Simulation summary

| formula | space group | system | theory | remark | electron work function [eV] |
|---|---|---|---|---|---|
| V5Co8 (10-11) surface | R-3m, No. 166 | film thickness 11.8 Å | BEEF-vdW | doubtful | 4.65 |